DFT results

Crystal, Symmetry, Case, Method, Remark, Marcus barrier for conduction-band electron capture by the +1 charge state [eV], "ΔEb for hole capture, q = 0 (classical, from potential energy curves along the configuration coordinate) [eV]", "ΔEb for h⁺ capture (Marcus), initial charge state 0 [eV]"
wurtzite ZnO, P63mc, "Cu on Zn's site next to a vacancy of Zn, net spin 4 μB at charge +1 and 3 μB at charge 0", HSE06 hybrid DFT, "the spin is unsure; the carrier changes its orbital on the way; such barriers missed their lab check, and real ones can be far lower", 0.92, 0.02, 0.02